First-principles data

TaNbCo4 [F-43m], +2% uniaxial strain along [001], other dimensions held / DFT (PBE) / magnetic moment per atom: 0.18 μB per atom
trigonal W2V2S7Te [P3m1, #156] / DFT (LDA) / magnetic moment per atom: 0.06 μB per atom
monoclinic CoPdNi2 [C2/m, #12] / DFT (r2SCAN) / magnetic moment per atom: 0.95 μB per atom
cubic K2CuMnF6 [Fm-3m, #225] / DFT (PBE) / magnetic moment per atom: 0.40 μB per atom
2H-silver nickel oxide [P6_3/mmc, #194] / DFT (LDA) / magnetic moment per atom: 0.10 μB per atom
TlFe3O6 [P2/c] / PBE+U / magnetic moment per atom: 0.00 μB per atom
monoclinic Fe8Co5Ni3 [P2/m, #10], (001) biaxial strain, ε∥ = +1.6%, ε⊥ = 0 / DFT (PBE) / magnetic moment per atom: 2.06 μB per atom
cubic Mo4InSe8 [F-43m, #216], uniaxial strain ε = +3% along [110] / DFT (PBEsol) (remark: doubtful: the cells may differ in a second way, such as a distortion that only some of them made, so their differences needn't come from the stated change) / magnetic moment per atom: 0.07 μB per atom
L21 ZnCo2Ge / RPBE / magnetic moment per atom: 0.11 μB per atom
tetragonal Fe2CoAl [P4/mmm, #123] / DFT (PBEsol) / magnetic moment per atom: 1.36 μB per atom
tetragonal Mn3Fe2Ni5 [P4/mmm, #123], (001) in-plane biaxial strain of -0.75% / DFT (PBE) / magnetic moment per atom: 2.01 μB per atom
tetragonal FeRu3Zn2Pb2 [I4mm, #107], at the lattice parameters of FeRu3Zn2Ge2 / DFT (PBE) / magnetic moment per atom: 0.28 μB per atom
tetragonal K2MgMn4Sn3 [I4/mmm, #139] / DFT (PBE) / magnetic moment per atom: 0.00 μB per atom
cubic NiPt2 [Fm-3m, #225] / DFT (PBEsol) / magnetic moment per atom: 0.54 μB per atom
CoCu [P-6m2] / AM05 / magnetic moment per atom: 0.77 μB per atom
B2 HfCo [Pm-3m] / DFT (LDA) / magnetic moment per atom: 0.00 μB per atom
orthorhombic EuPtAlGa2 [Imm2, #44] / DFT (r2SCAN) / magnetic moment per atom: 1.38 μB per atom
Ti2Cl3I3 [Pm], +1.5% uniaxial strain along [010] / vdW-DF-cx / magnetic moment per atom: 0.00 μB per atom
orthorhombic K2Co6O7 [Pnnm, #58] / PBE+U / magnetic moment per atom: 0.00 μB per atom
trigonal Cr2SSe [P3m1, #156] / PW91 / magnetic moment per atom: 2.00 μB per atom
CaCu5-type LaCo5 / LDA (VWN) / magnetic moment per atom: 1.10 μB per atom; vs observed: saturation moment per atom = 1.18 μB (CaCu5 type, 4.2 K)
tetragonal PbMnSe2 [I4_1/amd, #141], at the lattice parameters of CaMnSe2 / hybrid DFT (HSE06) / magnetic moment per atom: 0.00 μB per atom
tetragonal FePdCo2 [I4/mmm, #139], (001) in-plane biaxial strain of +1.2% / DFT (PBEsol) / magnetic moment per atom: 1.63 μB per atom
hexagonal LuNi5 [P6/mmm, #191] / DFT (LDA) / magnetic moment per atom: 0.00 μB per atom